DFT results

[r²SCAN+U] TiSnO4 (space group #113): shear modulus = 108 GPa, Young's modulus = 277 GPa